Formula & Space group & System & observed & Theory & Remark & Result \\
\hline
In2Ga6Te3Se5 & P3m1 & at 1 GPa & - & LDA & doubtful: the gap is so narrow that the bands may be inverted & hole mass (harmonic mean over directions) 0.096 m_e \\
wurtzite magnesia & - & +3% (11$\bar{2}$0) biaxial strain & - & LDA & - & hole mass (harmonic mean over directions) 1.011 m_e \\
HfO$_6$Sc$_2$Sr & Imm2, #44 & 16 GPa & - & optB88-vdW & - & hole mass (harmonic mean over directions) 1.101 m_e \\
AlInN$_3$Sc & I4mm, #107 & - & - & LDA & - & hole mass (harmonic mean over directions) 0.693 m_e \\
ordered Zr$_{0.25}$Ti$_{0.75}$O$_2$ & C222, #21 & [010] axis strained uniaxially by +1% & - & GFN1-xTB (tight binding) & doubtful & hole mass (harmonic mean over directions) 3.700 m_e \\
Sb2STe2 & - & sheet, +2.4% biaxial strain in its plane & - & PW91 & doubtful & hole mass (harmonic mean over directions) 1.346 m_e \\
Ga2AlSbAs2 & Cm & +1% biaxial strain in the (001) plane & - & r2SCAN & - & hole mass (harmonic mean over directions) 0.145 m_e; energy relative to the unstrained cell 1.852 meV/atom; mean in-plane stress, positive in tension 1.237 GPa \\
ordered Cd$_{0.25}$Zn$_{0.75}$Te & Cm, #8 & - & - & revPBE & - & hole mass (harmonic mean over directions) 0.206 m_e \\
BiCaKO$_6$Zr & F$\bar{4}$3m, #216 & - & - & PBEsol & doubtful & hole mass (harmonic mean over directions) 1.355 m_e \\
Ti2SiO6 & C2 & -2% uniaxial strain along [001] & - & AM05 & doubtful & hole mass (harmonic mean over directions) 2.101 m_e; energy relative to the unstrained cell 1.329 meV/atom; uniaxial stress, positive in tension -0.941 GPa \\
CuPt-ordered Ga$_{0.5}$Al$_{0.5}$As & - & [0001] axis strained uniaxially by -0.75% & - & PBEsol & - & hole mass (harmonic mean over directions) 0.180 m_e; energy relative to the unstrained cell 0.513 meV/atom; uniaxial stress, positive in tension -0.944 GPa \\
vacancy-ordered double perovskite caesium hafnium iodide & - & - & - & PBEsol & doubtful & hole mass (harmonic mean over directions) 0.789 m_e \\
BiCl$_6$Cs$_2$Tl & Fm$\bar{3}$m, #225 & - & - & PBEsol & - & hole mass (harmonic mean over directions) 0.180 m_e \\
NbS$_4$Sb & I$\bar{4}$, #82 & - & - & PBEsol & - & hole mass (harmonic mean over directions) 0.506 m_e \\
Mg$_2$O$_7$Zn$_5$ & Cm, #8 & - & - & PBE & - & hole mass (harmonic mean over directions) 0.622 m_e \\
fluorite zirconium dioxide & - & 6 GPa & - & RPBE & - & hole mass (harmonic mean over directions) 0.709 m_e \\
zinc silicon nitride & P3m1, #156 & - & - & r2SCAN & - & hole mass (harmonic mean over directions) 0.623 m_e \\
O$_8$SiTiZr$_2$ & Cmmm, #65 & [100] axis strained uniaxially by -3% & - & r2SCAN & - & hole mass (harmonic mean over directions) 1.939 m_e; energy relative to the unstrained cell 12.06 meV/atom; uniaxial stress, positive in tension -11.81 GPa \\
GeLi$_2$PbS$_4$ & I$\bar{4}$, #82 & -3% (001) biaxial strain & - & PBE+D3(BJ) & - & hole mass (harmonic mean over directions) 1.017 m_e \\
3C-silicon carbide & - & +0.5% (001) biaxial strain & unstrained SiC (3C, F-43m): hole mass = 0.45 m_e & PBEsol+D3 & - & hole mass (harmonic mean over directions) 0.592 m_e; energy relative to the unstrained cell 0.707 meV/atom; mean in-plane stress, positive in tension 2.145 GPa \\
Zn8S5Se3 & P3m1 & -1% biaxial strain in the (0001) plane & - & r2SCAN & - & hole mass (harmonic mean over directions) 0.450 m_e; energy relative to the unstrained cell 2.142 meV/atom; mean in-plane stress, positive in tension -1.579 GPa \\
cesium thallium trichloride & Fm$\bar{3}$m, #225 & [111] axis strained uniaxially by +2% & - & r2SCAN & - & hole mass (harmonic mean over directions) 0.616 m_e; energy relative to the unstrained cell 0.336 meV/atom; uniaxial stress, positive in tension 0.139 GPa \\
Ga4AlAs5 & Imm2 & -2.25% uniaxial strain along [100] & - & PBE+D3 & - & hole mass (harmonic mean over directions) 0.096 m_e \\
Ba$_6$GeO$_{10}$Si & I$\bar{4}$2m, #121 & +1% (110) biaxial strain, out-of-plane dimension fixed & - & r2SCAN & doubtful & hole mass (harmonic mean over directions) 1.240 m_e \\